HSE06 run on GaN, C_Ga-C_N complex finished: E_b (Fermi energy at mid-gap, > 0 is attractive) = 1.44 eV, E_b (Fermi energy at the conduction band edge, > 0 is attractive) = 1.44 eV, E_b (neutral pair from neutral constituents, > 0 is attractive) = 3.85 eV
r2SCAN+rVV10 run on (1 0 -1) triclinic C26H28CdN4O8 surface (P-1, No. 2), H (out of HO) termination above H (out of CH3), C, CH, C (out of CH), H (out of CH), C, CH2 (out of CH3), O, H, CH, O (out of HO) and CH4N, from the bulk band edges finished: ionization energy = 5.5 eV
HSE06 run on beta-N4Si3, C_Si-H_i complex finished: E_b ((C_Si–H_i)^+1 formed from C_Si^0 + H_i^+1, > 0 is attractive) = 0.99 eV, E_b ((C_Si–H_i)^-1 formed from C_Si^0 + H_i^-1, > 0 is attractive) = 1.89 eV, E_b ((C_Si–H_i)^-3 formed from C_Si^-2 + H_i^-1, > 0 is attractive) = 1.32 eV
r2SCAN run on hexagonal La2O3 (P-3m1, No. 164), point defect V_La (remark: the host may rearrange around v_La(-1)) finished: (-3/-1) level relative to the valence band maximum = 0.71 eV
r2SCAN with HSE06 band edges run on rhombohedral Al2C3N6 (R-3c, No. 167), point defect Si_N (remark: further charges may be stable) finished: number of unpaired electrons (q = +3) = 0.00, number of unpaired electrons (q = +1) = 0.00, number of unpaired electrons (q = 0) = 1, number of unpaired electrons (q = -1) = 0.00
r2SCAN with HSE06 band edges run on triclinic Bi6CaO20V4 (P-1, No. 2), point defect Co_V, atomic position 2i: 0.34, 0.38, 0.25 finished: (-2/-1) level relative to the valence band maximum = 2.17 eV, (-2/-1) level's depth below the conduction band minimum = 1.82 eV, (-3/-2) level relative to the valence band maximum = 2.85 eV, (-3/-2) level's depth below the conduction band minimum = 1.14 eV
r2SCAN run on (1 0 0) monoclinic Ca2O4Ru surface (P2_1/c, No. 14), O termination above Ca finished: WF = 2.6 eV
r2SCAN with HSE06 band edges run on Mg3SeS2 (Immm) finished: p-type doping limit above the VBM = -0.07 eV, n-type doping limit below the CBM = -0.04 eV
r2SCAN run on (1 0 1) tetragonal Al2GeN4Zn surface (I-42m, No. 121), a half layer of Zn termination above N, from the bulk band edges finished: ionization energy = 6.1 eV
r2SCAN run on orthorhombic Pt3Ta (Pmmn, No. 59), paired Pt-on-Ta and Ta-on-Pt antisites, charge: 0 finished: energy required to interchange two atoms on nearby lattice sites = 2.40 eV
r2SCAN run on NiCu2Zn5 (I4/mmm), (001) surface, ending in half a plane of Zn over NiZn finished: WF = 4.2 eV
r2SCAN+U run on VWO4 (Cmmm) finished: magnetic moment on the vanadium atom = 1.55 Bohr magnetons, magnetic moment on the tungsten atom = 0.50 Bohr magnetons
r2SCAN run on (10-11) rhombohedral GaO6RhSr3 surface (R-3c, No. 167), a half layer of Rh termination above O, from the bulk band edges finished: electron affinity χ = 1.6 eV
HSE06 run on (1 0 2) tetragonal ordered Mg0.5Hg0.25Zn0.25Se surface (I-42m, No. 121), Mg2HgZnSe4 termination above Mg2HgZnSe4, from the bulk band edges finished: ionization energy = 6.5 eV
r2SCAN with HSE06 band edges run on B-O5Ta2, point defect Ru_i (remark: further charges may be stable) finished: zero-phonon line (ZPL) for electron capture at q = +3 = 2.54 eV, lattice relaxation energy for electron capture by the +3 charge state = 0.81 eV, average phonon energy for electron capture in charge state +3 = 64 meV, lower bound on the Huang–Rhys factor S for electron capture in charge state +3 = 12.6, classical energy barrier to non-radiative electron capture by the defect in charge state +3 = 0.92 eV, emission peak energy for radiative electron capture in charge state +3 = 1.73 eV
r2SCAN run on PdAsSe (P213), (210) surface, ending in As over 2 Pd finished: WF = 5.1 eV